DFT results

crystal; symmetry; functional; remark; formation enthalpy [eV/atom]; expt.
Al2PAs; R-3m; MACE-MPA-0 (machine-learned potential); -; -0.3; -
trigonal Al2SrSi2; P-3m1; r²SCAN; -; -0.4; -
TaVC; P3m1; GGA-PBE; -; -0.6; -
tetragonal B2AsN; P-4m2; PET-MAD-S 1.6 (machine-learned potential); -; 0.1; -
Ta2Si; I4/mcm; GGA-PBE; doubtful: it includes the strain energy of another functional's geometry; -0.5; formation enthalpy -127 kJ/mol, or -0.438 eV/atom (298 K)
HfZrCSi; P4/mmm; GGA-PBEsol; -; -0.4; -
orthorhombic AgMo3; Cmmm; WC; -; 0.2; -
fluorite-type tin dioxide; -; GGA-PBEsol; -; -1.5; SnO2 (rutile, P42/mnm): formation enthalpy -138.8 kcal/mol
tetragonal Zr3HfC4; P4/mmm; GGA-PBE; doubtful: it includes the strain energy of another functional's geometry; -1.0; -
tetragonal AlGa2BN4; P-42m; r2SCAN+D4; doubtful: it includes the strain energy of another functional's geometry; -0.9; -
IrAgCu2; P3m1; r²SCAN; -; 0.2; -
zinc-blende ZnSe; F-43m; r2SCAN+D3(BJ); -; -0.8; formation enthalpy -163 kJ/mol (298 K)